{"formula": "(101) face of alpha-cristobalite SiO₂ carrying 4.9 hydroxyls per square nanometre as single silanols", "case": "Cl atom (in ClH2NOV; bonded to V) of the adsorbed product of the step O-VOCl2* + NH3 → O-VOCl(NH2)* + HCl (earlier: VOCl3 binds at O-H and loses Cl as HCl), coverage = 0.61/nm2", "xc": "r²SCAN+rVV10", "remark": "the product may have lower forms", "bond length Cl-V [Å]": 2.16, "height above the adsorbate-free surface's top heavy atom [Å]": 3.3}
{"formula": "the gas-phase dissociation InMe(NEt2) → InMe + NEt2", "xc": "CCSD(T)//ωB97X-D3(BJ)", "remark": "not checked against measurements", "bond dissociation energy at 0 K [eV]": 1.09}
{"formula": "hydroxyl-terminated wurtzite ZnO(0001) with bridging OH at a surface density of 5.6 nm⁻²", "case": "Al atom (in C4H10Al; bonded to 2 C, and to 2 O of the surface) of reacted AlEt3 (split into C4H10Al (on O) and C2H5 (on Zn)), coverage = 0.92/nm2", "xc": "PBEsol ΔSCF on r²SCAN+rVV10 geometries", "remark": "not checked against measurements; the slab has an unscreened polarization field; other products may be lower", "core-level Al 2p3/2 binding-energy shift (relative to Al bonded to 3 C in gaseous AlEt3) [eV]": -2.55}
{"formula": "InP", "sg": "F4̄3m", "case": "V_In defect at the 90° Shockley partial with P core, Burgers vector 1/6⟨112⟩, line along ⟨110⟩, glide plane (111), core structure: glide set, with the double-period reconstruction, one defect per 16.7 Å of line", "xc": "r2SCAN", "remark": "not checked against measurements; a neighbour fills the vacancy at the core or in the bulk", "transition level above the bulk valence band (+3/+1, in the bulk) [eV]": 0.07, "transition level above the bulk valence band (+1/-3, in the bulk) [eV]": 0.80}
{"formula": "gas-phase dissociative electron attachment e⁻ + AsMe2(NiPr2) → AsMe2 + NiPr2⁻", "xc": "B2GP-PLYP-D3(BJ)//ωB97X-D3(BJ)", "remark": "not checked against measurements", "thermochemical threshold energy at 0 K [eV]": 1.64}
{"formula": "interstitial C near the interface of SiO2 on 4H-SiC(1-100)", "case": "1.2 Å into the amorphous SiO2 from interface 2, bonded to 1 C + 3 Si at charge +2, bonded to 4 Si at charge -2", "xc": "HISS", "remark": "one site in one model; one charge is only metastable; includes a wider rearrangement of the stack; the defect moves or rebonds away from this site; the same calculation in HSE06 missed its lab check", "transition level above valence band of 4H-SiC (-1/-2) [eV]": 3.74}
{"formula": "HfAl₂O₅ glass", "case": "one Kr atom, at one cell's bottleneck, in a ring of 1 Al, 4 Hf and 5 O atoms, centred 1.61 Å from the nearest atom of the undisturbed glass, closest contact Kr to Al 2.43 Å", "xc": "transition-state theory on r²SCAN+rVV10", "remark": "not checked against measurements; a learned potential made the glass; bonds of the glass change; a lower path may be missing; uncertain by an order of magnitude or more; a real film may be far more permeable", "log10 of the permeability in mol/(m s Pa) (that cell's, dilute gas, 25 °C)": -143.1, "log10 of the permeability in mol/(m s Pa) (that cell's, dilute gas, 200 °C)": -95.5, "log10 of the permeability in mol/(m s Pa) (that cell's, dilute gas, 400 °C)": -71.4}
{"formula": "gaseous AlCl2(OEt)", "case": "name: dichloro(ethoxo)aluminium", "xc": "binary-encounter-Bethe (BEB) theory on Hartree-Fock orbitals with an ωB97M-V threshold", "remark": "not checked against measurements", "electron-impact ionization rate coefficient (Maxwellian electrons, kT = 2 eV) [m³/s]": 1.7e-16, "electron-impact ionization rate coefficient (Maxwellian electrons, kT = 3 eV) [m³/s]": 1.9e-15}
{"formula": "decomposition of *HCOOH to *HCO and *OH on CO-modified Ru(101̄5) (CO coverage 8.9 nm⁻²)", "case": "in-plane cell area 1.35 nm²", "xc": "harmonic transition-state theory on optB88-vdW//rev-vdW-DF2", "remark": "the same calculation in rev-vdW-DF2 missed its lab check on clean surfaces' barriers; the barrier may be too high, as the path starts above the reactants' lowest state; the layer rearranges into a higher form than its reference, and a lower one may exist; the search may have missed a lower arrangement of the layer; any barrier to entering the layer is left out", "log10 of the reaction probability per collision from the gas (300 °C, if the layer doesn't block it)": -7.0}
{"formula": "aqueous conversion of [Ti(C2O4)2(H2O)3] (pentagonal bipyramidal, singlet, ligand bound by 4 carboxyl O) to [TiO(C2HO4)2(H2O)2] (pentagonal bipyramidal, singlet, ligand bound by 4 carboxyl O, protonated at carboxyl O ×2)", "case": "balanced by liquid water; ligand, in any protonation state: oxalate", "xc": "ωB97M-V/SMD//B3LYP-D4 with no outer waters", "remark": "not checked against measurements", "standard Gibbs energy change at 25 °C [kJ/mol]": 3.6}
{"formula": "Si3Ge (P-4m2) with Bi on 1.56% of the Ge sites (1.9×10²⁰ cm⁻³)", "case": "ordered alloy, periodic array of neutral dopants, at the undoped r2SCAN lattice, no spin-orbit coupling", "xc": "LAK on r²SCAN geometries", "remark": "the same calculation in HSE06 missed its lab check", "calculated change in the band gap on doping (between the host-like band edges) [eV]": -0.072}
{"formula": "3C-SiC", "case": "Au at the Si position, 3C polytype, charge 0, spin 3/2, about Td symmetry, nucleus: Si with 4 C at 1.89 Å, 4.36 Å from the atom with the most spin, mean of 6 alike", "xc": "r²SCAN on HSE06 geometries", "net spin on the atom (in its Voronoi cell) [electrons]": 0.001}